Simulation summary

| Formula | Symmetry | System | Functional | Remark | Result |
|---|---|---|---|---|---|
| gaseous Hf(SiMe3)Cl3 | - | name: trichloro(trimethylsilyl)hafnium | G0W0@ωB97X-D3(BJ)//ωB97X-D3(BJ) | not checked against measurements | binding energy of occupied level 1 (counted from the highest, with levels of like energy grouped) 8.8 eV; binding energy of occupied level 2 (counted from the highest, with levels of like energy grouped) 11.0 eV; binding energy of occupied level 3 (counted from the highest, with levels of like energy grouped) 12.0 eV; binding energy of occupied level 4 (counted from the highest, with levels of like energy grouped) 12.3 eV; binding energy of occupied level 5 (counted from the highest, with levels of like energy grouped) 12.6 eV; binding energy of occupied level 6 (counted from the highest, with levels of like energy grouped) 13.3 eV |
| monoclinic (P21/c) HfO2 with Al on 6.25% of the cation sites, Gd on 6.25% of the cation sites and compensating vacancies on 3.12% of the O sites | - | stress-free, one quasi-random Hf28Al2Gd2O62 cell | DFT (r2SCAN) | not checked against measurements | mean optical permittivity 4.39 |
| amorphous mixed oxide of indium, gallium and zinc in the atomic proportions 2:1:1 | - | Ga atom (bonded to 4 O; 2.25 Å from the defect) at interstitial H (charge -1; as a hydroxyl; nearest metals Ga at 2.2 Å, Zn at 2.3 Å, In at 2.4 Å, In at 3.0 Å and In at 3.0 Å) | DFT (r2SCAN) | not checked against measurements; a learned potential made the glass; it may ionize in a larger cell; metals trap two of the electrons, and in HSE06 such forms are almost never as stable as charge +1; without the cell's charged background, about 0.2 eV higher per unit of positive charge; with the core hole its sign may differ | initial-state Ga 1s binding-energy shift (relative to its element's mean in the defect-free film) 0.01 eV; initial-state Ga 1s binding-energy shift (relative to the same atom without the defect) 0.02 eV |
| Sc occupying one Hf site in a monoclinic HfO2(010) stack with Mo(110) top and bottom electrodes and extra O at an areal density of 5.6 nm⁻² | - | within the monoclinic HfO2 layer, d = 3.2 Å from the electrode's outermost plane, interface 1, 7 O neighbours, 9.4×10¹³ cm^-2 | DFT-PBEsol | one site in one model | number of Bader electrons that the electrode gains from the defect -0.33; Bader charge of the Sc atom 2.03 e |
| amorphous InGaZnO4 (cooled at 3 K/ps) | - | H atom (neighbours Zn at 1.66 Å (which has 3 O), In at 2.12 Å (4 O); nearest O at 2.50 and 2.57 Å) at an O vacancy holding one H (charge -1; as H on metal; the missing O was bonded to 2 In and 2 Zn; nearest metals In at 1.7 Å, Zn at 1.9 Å, In at 2.1 Å, Zn at 2.4 Å and Ga at 3.4 Å) | DFT (r2SCAN) | such values missed their lab check, which had only other elements; a learned potential made the glass; it may ionize in a larger cell; metals trap two of the electrons, and in HSE06 such forms are almost never as stable as charge +1 | quadrupole coupling C_Q of ²H 0.056 MHz; field-gradient asymmetry η 0.11 |
| reaction SiCl* + H* → HCl* + Si* on Co/Si-terminated CoSi2(110) | - | - | RPBE//rev-vdW-DF2 | - | activation barrier from the separately adsorbed reactants 1.91 eV |
| planar-constrained hexagonal h-AlN with 12.5% of the cations replaced by Sr and 12.5% by Zr | - | fully relaxed, single Al36Sr6Zr6N48 SQS | DFT (r2SCAN) | not checked against measurements | lattice constant a 3.521 Å; lattice constant c 4.317 Å |
| Si0.5Ge0.5(100) p(2×2) buckled-dimer surface with 8.2 Br atoms nm⁻² adsorbed on the initially clean surface | - | removal of one surface atom as GeBr4(g), in-plane supercell area: 1.23 nm2 | RPBE//r2SCAN+rVV10 | not checked against measurements; a rebuilt layer, which a real surface needn't reach; an upper bound; one random arrangement of the alloy | removal energy (at the easiest site found, with any ligands taken from the surface) 2.34 eV |
| α-GeSe | Pnma | Ca on Ge's site | r2SCAN+rVV10 with HSE06 band edges | - | only stable charge 0.00 e |
| near-surface N out-diffusion in tetragonal WSi2(112) (Si-terminated) | - | N adlayer at 9.7 at./nm² (8 at./cell), only the most weakly held atom starting below the surface, from its energetically preferred site within a depth of 2.15 Å to its preferred surface site | rev-vdW-DF2 | not checked against measurements; the layer reconstructs the surface, and other reconstructions may be lower; the highest saddle may be that of a move along the surface | overall barrier (without zero-point energy) 1.15 eV; zero-point correction to the barrier -0.05 eV; rate prefactor (300 °C) 1.2e+13 s⁻¹ |
| amorphous In2O3 (a-In2O3) | - | O atom (bonded to 4 In; 2.83 Å from the defect) at an O vacancy holding two H (charge +2; as one H on metal and a hydroxyl; the missing O was bonded to 4 In; nearest metals In at 2.0 Å, In at 2.3 Å, In at 2.4 Å, In at 2.9 Å and In at 4.0 Å) | DFT (r2SCAN) | such values missed their lab check; a learned potential made the glass | quadrupole coupling C_Q of ¹⁷O -2.23 MHz; field-gradient asymmetry η 0.30 |
| amorphous oxide of Ga and Zn in the atomic ratio 2:1 | - | Ga atom (with a share of the trapped electrons; neighbours O at 1.91, 1.91, 2.04 and 2.28 Å; nearest metal Ga at 2.46 Å; 4.2 Å from the defect) at interstitial H (charge -1; as a hydroxyl; nearest metals Zn at 2.4 Å, Ga at 2.4 Å, Ga at 2.4 Å, Zn at 2.5 Å and Ga at 2.6 Å) | DFT (r2SCAN) | such values missed their lab check; a learned potential made the glass; metals trap two of the electrons; includes a lasting rearrangement of the glass | quadrupole coupling C_Q of ⁷¹Ga -24.5 MHz; field-gradient asymmetry η 0.52 |